According to DFT (r2SCAN), an O atom (bonded to 2 Ga and 1 Zn at 1.84 to 1.97 Å) (the lower in coupling of 2 such) in amorphous phase of In-Ga-Zn-O with 1:3:2 cation stoichiometry (undefected host, quenched structure no. 3) (remark: such values missed their lab check; a learned potential made the glass) has a ¹⁷O C_Q of 4.34 MHz and an EFG asymmetry parameter η of 0.52. At the DD-RSH-CAM level, Zr on Hf's site in HfO2 (space group Pca21) (remark: less sure for a partly filled d or f shell; the carriers may be the host's own; a charge may not be stable) shows a transition level (0/4-) above E_v of 6.30 eV and a transition level (0/4-) below E_c of 0.80 eV. According to CCSD(T)//ωB97X-D3(BJ), the gas-phase dissociative electron attachment e⁻ + AlMe2(PH3) → AlMe(PH3) + CH3⁻ (remark: not checked against measurements) has a thermochemical onset at 0 K of 2.07 eV. According to r2SCAN-D4//PBE0-D3(BJ), the gas-phase reaction Ni(acac)2 + H2O → Ni(OH)(acac) + Hacac (acac: acetylacetonato) (remark: not checked against measurements; a ground state's spin is unsure; the program warned about an electronic state) has an enthalpy of reaction at 298 K of 123.5 kJ mol⁻¹. At the r2SCAN on r2SCAN+rVV10 geometries level, the reaction Si-C + H2O → Si-OH + H-C of one molecule with one Si-C bond in hydrogenated amorphous silicon carbide (a-SiC:H, 42 at.% H, Si40C44H60 cell) (at a representative 1.88 Å Si–C bond, with the attacked Si coordinated by 4 C, and the leaving C by 2 H and 2 Si at 107°, 108° and 111° to that bond) (remark: the same calculation in r2SCAN+rVV10 missed its lab check on reaction energies; the glass is a bond-switching model) shows a reaction energy relative to the gas-phase molecule and the pristine glass (negative = exothermic) of 0.67 eV. At the r2SCAN + T-matrix and Boltzmann transport level, H replacing As (HAs) in zinc blende GaAs (space group F-43m) (q = -2, H relaxed into a vacancy–H_i-like complex, phonon–electron scattering omitted, n_def = 1 × 10^20 cm^-3) (remark: this method missed its lab check on dopants that give free carriers; the defect's scattering is probably a little low; may not be converged in the phonon mesh; rough, as an atom is too loosely held to be harmonic) shows a phonon thermal conductivity at 300 K with mean free paths limited to 20 nm by boundary scattering of 4.26 W m-1 K-1, a phonon thermal conductivity at 300 K with mean free paths limited to 100 nm by boundary scattering of 6.39 W m-1 K-1 and a phonon thermal conductivity at 300 K with mean free paths limited to 1000 nm by boundary scattering of 7.88 W m-1 K-1. At the hybrid DFT (HSE06) level, Ag2ScAl (space group Fm-3m) (after r2SCAN structural relaxation) shows an average Fermi velocity of 7.73 ×10⁵ m/s. At the DD-PBE0 on HSE06 geometries level, an interstitial C atom (C_i) in 2H-AlN (charge +1, spin 1/2, about Cs symmetry, nucleus: N with 4 Al at 1.86 to 1.91 Å, 3.73 Å from the atom with the most spin, mean of 2 alike) shows a ¹⁴N isotropic hyperfine coupling constant of 3.90 MHz, an axial part b of the ¹⁴N hyperfine interaction (A∥ = a_iso + 2b) of 0.91 MHz and a site spin magnetisation (Voronoi-cell integration) of 0.015 electrons. At the HSE06 ΔSCF on r2SCAN+rVV10 geometries level, a Cl atom (in Cl3Hf; bonded to Hf, and to Ge of the surface) of the adsorbed product of the step HfCl4 → HfCl3* + Cl* on unpassivated germanium (100) in the p(2×2) tilted-dimer structure (adsorption density 0.78 nm⁻²) (remark: not checked against measurements; the product may have lower forms) shows a Cl 2p3/2 binding energy minus that of Cl bonded to Hf in gaseous HfCl4 of -1.99 eV. According to PBEsol ΔSCF on r2SCAN geometries, an O atom (bonded to 3 Ti at 1.99 to 2.13 Å and 1 Zr at 2.03 Å; 1.1 Å outside the electrode's outer plane that the polarization points towards) in a stack of orthorhombic Hf0.5Zr0.5O2 thin film between (111)-oriented TiN electrodes (remark: atoms' shifts narrowly missed their lab check; one small model of the interface; the stack's own moments are left out; the shift's zero is unsure by a few tenths of an eV) has a ΔBE(O 1s) vs. the o-Hf0.5Zr0.5O2 mean at 3–5.5 Å from the metal of -0.43 eV, an initial-state part of the O 1s shift (relative to the mean line 3 to 5.5 Å from the metal in the orthorhombic Hf0.5Zr0.5O2) of 0.04 eV and a final-state (screening) part of the O 1s shift (relative to the mean line 3 to 5.5 Å from the metal in the orthorhombic Hf0.5Zr0.5O2) of -0.47 eV. At the HSE06 ΔSCF on r2SCAN geometries level, Ca replacing Al (CaAl) in alpha-Al2O3 (space group R-3c) (charge -1, atom: O with 3 Al at 1.79 to 1.91 Å and 1 Ca at 2.08 Å, 2.1 Å from the defect) (remark: such values missed their lab check) shows a ΔE_B(O 1s) relative to the perfect crystal of -1.06 eV. According to r2SCAN with semicore states, a Zn atom (bonded to 4 O at 1.92 to 2.01 Å) in amorphous In-Ga-Zn oxide (In:Ga:Zn = 2:2:1) (defect-free, quenched sample 7) (remark: such values missed their lab check; a learned potential made the glass; the sign means little, as η is near 1) has a ⁶⁷Zn quadrupolar coupling constant C_Q of -21.1 MHz. At the r2SCAN+rVV10 level, the reaction P=O + H2O → P(OH)-OH of one molecule with one P=O bond in BPSG (Si28B6P4O75 model, Si:B:P = 14:3:2) (at one 1.45 Å bond picked as typical, with the attacked P bonded to O at 1.45, O at 1.57, O at 1.57 and O at 1.58 Å, and the double bond's O to P at 1.45 Å, the 2nd of 2 such) (remark: not checked against measurements; the glass is a bond-switching model) shows an energy of the pre-reaction complex relative to the gas-phase molecule and the bare glass of -0.81 eV. At the DFT (r2SCAN) level, Si3N4 (space group P63/m) (β-Si3N4-type structure, in shear on (0001) along [-12-10], other stresses relaxed) shows a minimum optical phonon frequency at Γ (28% shear strain, imaginary shown as negative) of 5.16 THz. According to r2SCAN molecular dynamics, a primary Si recoil in Si (space group Fd-3m) (PKA coordinated by 4 Si, 144-atom supercell, 0 K, recoil direction [0.69 1 -0.38], 54° from the direction to a bonded neighbor, impact parameter 1.2 Å with the Si atom 4.3 Å ahead, single trajectory, PKA energy 11.9 eV) has a recoil atom displacement after 36.32 fs of 2.52 Å, a recoil atom displacement after 57.32 fs of 3.20 Å and a recoil atom displacement after 85.49 fs of 3.68 Å. According to B2GP-PLYP-D3(BJ)//ωB97X-D3(BJ), the gas-phase dissociative electron attachment e⁻ + n-C3F7OCH3 → C2F5 + CH3OCF2⁻ (rearranged) (parent molecule: heptafluoropropyl methyl ether) (remark: not checked against measurements) has a thermochemical onset at 0 K of -0.09 eV.